Calculated properties

O-doped Σ9 (114)[1$\bar{1}$0] symmetric tilt grain boundary in bcc W, interstitial solute, areal density 1.17 nm⁻²; PBEsol + Landauer transport (remark: the same calculation in r2SCAN missed its lab check on pure metals' clean boundaries; may not be converged); impurity-induced excess boundary resistance (resistance × area) 0.060 fΩ m²; specific resistance 1.28 fΩ m²; 1 − T̄ (T̄ = mean electron transmission probability) 55.0 %; ballistic Landauer conductance per unit area 0.4291 ×10¹⁵ S/m²